Zr4CuO2 [Cmcm]; GGA-PBEsol; cell volume per atom: 14.8 Å³ per atom
AgCd2AlO4 [I-42m]; B3LYP; calculated E_g^dir: 2.10 eV; bandgap calculated with spin–orbit coupling (SOC): 1.68 eV; ρ: 5.92 g/cm3; energy above the convex hull of competing phases: 28 meV/atom
triclinic Li3Bi5P6O24 [No. 1]; r2SCAN+rVV10; bulk modulus K: 59 GPa
InGeSe [R-3m], (0001) surface; r2SCAN meta-GGA; specific surface energy: 0.03 J/m²
rocksaline MoMgN2; r2SCAN+rVV10; net spin moment: 0.00 μB/atom
tetragonal Al3Mn [No. 139]; r2SCAN+rVV10; largest atomic magnetic moment: 2.85 μB; volume magnetization μ_0M: 0.00 T; abs((N_↑ − N_↓)/(N_↑ + N_↓)) at E_F: 0.00 %; energy of the lowest non-ferromagnetic order relative to the ferromagnetic state: -35 meV per magnetic atom
cubic IrMoTi2 [No. 225]; r2SCAN meta-GGA; ρ: 10.59 g/cm3; energy above the convex hull of competing phases: -30 meV/atom; cohesive energy (E_coh): 6.19 eV per atom; DOS at E_F: 0.94 per eV per atom
BaBi2O4 [C2/m], wavelength: 280, thickness: 1000, diameter: 30, bias: 2, gap: HSE06, bands: semilocal; a photodiode's simulation (drift-diffusion, with HSE06's gap and AMSET on r2SCAN's bands); photodetector bandwidth: 6.15 GHz; QE (λ = 280 nm): 100 %; bandwidth × quantum efficiency: 6.15 GHz; saturation current density J_sat: 1084.5 A/cm²
Ba2GaGeP [P21/m]; HSE06 hybrid DFT; net spin moment: 0.00 μB/atom
orthorhombic Cd3MgS4 [No. 31]; HSE06 hybrid DFT; calculated E_g^dir: 2.74 eV; bandgap calculated with spin–orbit coupling (SOC): 2.72 eV; ρ: 4.11 g/cm3; energy above the convex hull of competing phases: 4 meV/atom
tetragonal Ga3CuAs2Se2(001) slab [No. 115]; r2SCAN meta-GGA; ionization potential: 5.79 eV
hexagonal Sn4Ga2Mn6Tm [No. 191]; r2SCAN meta-GGA (remark: 4f moments left out); largest atomic magnetic moment: 3.55 μB; volume magnetization μ_0M: 0.00 T; abs((N_↑ − N_↓)/(N_↑ + N_↓)) at E_F: 0.00 %; energy of the lowest non-ferromagnetic order relative to the ferromagnetic state: -4 meV per magnetic atom